## orthorhombic Cu2Ag [No. 71]
WC results
remark: doubtful: it includes the strain energy of another functional's geometry
formation energy per atom: 0.1 eV atom⁻¹

## tetragonal ZnY5 [No. 123]
DFT (r2SCAN) results
formation energy per atom: -0.1 eV atom⁻¹

## monoclinic Lu3LiNa2S6 [No. 12]
vdW-DF-C09 results
formation energy per atom: -2.1 eV atom⁻¹

## hexagonal VW4C5 [No. 187]
DFT-PBEsol results
formation energy per atom: -0.2 eV atom⁻¹

## HfZr5N2 [C2]
DFT (r2SCAN) results
formation energy per atom: -1.1 eV atom⁻¹

## hexagonal Mo3VN4 [No. 187]
DFT-PBEsol results
formation energy per atom: -0.8 eV atom⁻¹

## trigonal MgScRbBr6 [No. 149]
MACE-MPA-0 (machine-learned potential) results
formation energy per atom: -1.8 eV atom⁻¹

## tetragonal PbZnAg2Te4 [No. 82]
N12 results
formation energy per atom: -0.1 eV atom⁻¹

## rhombohedral RhKTe2 [No. 166]
DFT (LDA) results
remark: doubtful: it includes the strain energy of another functional's geometry
formation energy per atom: -0.6 eV atom⁻¹

## CsKLi2ZrS4 [P2]
hybrid DFT (HSE06) results
formation energy per atom: -1.5 eV atom⁻¹

## chalcopyrite AgAlSe2 [I-42d]
SCAN results
remark: doubtful: it includes the strain energy of another functional's geometry
formation energy per atom: -0.7 eV atom⁻¹

## ZrHfGeS6 [P3m1]
hybrid DFT (HSE06) results
remark: doubtful: it includes the strain energy of another functional's geometry
formation energy per atom: -1.2 eV atom⁻¹

## tetragonal SnRh2Y [No. 139]
r2SCAN-L results
formation energy per atom: -0.8 eV atom⁻¹

## rhombohedral CaAg4Sb2 [No. 166]
DFT-PBEsol results
formation energy per atom: -0.3 eV atom⁻¹

## monoclinic InNaCs2Br4 [No. 10]
rSCAN results
remark: doubtful: it includes the strain energy of another functional's geometry
formation energy per atom: -1.7 eV atom⁻¹

## triclinic Ga2Sr2Si2PN5 [No. 1]
DFT-PBEsol results
formation energy per atom: -0.9 eV atom⁻¹

## trigonal Sr2CaAs2 [No. 164]
DFT (r2SCAN) results
formation energy per atom: -1.3 eV atom⁻¹

## orthorhombic Ag2CuSbTe4 [No. 65]
DFT (r2SCAN) results
formation energy per atom: 0.0 eV atom⁻¹

## tetragonal Cd4CsP2As [No. 123]
MACE-MPA-0 (machine-learned potential) results
formation energy per atom: -0.2 eV atom⁻¹

## tetragonal Co2NbTaSiGe [No. 82]
PET-OMat-S (machine-learned potential) results
formation energy per atom: -0.5 eV atom⁻¹

## orthorhombic K3RbBr4F4 [No. 38]
SevenNet-0 (machine-learned potential) results
formation energy per atom: -1.9 eV atom⁻¹

## tetragonal CuZnV3 [No. 107]
PET-OMat-S (machine-learned potential) results
formation energy per atom: 0.0 eV atom⁻¹

## orthorhombic Ga3NP2 [No. 21]
DFT (LDA) results
remark: doubtful: it includes the strain energy of another functional's geometry
formation energy per atom: -0.4 eV atom⁻¹

## cubic W4ZrSc [No. 216]
PET-OMAD-S (machine-learned potential) results
formation energy per atom: -0.1 eV atom⁻¹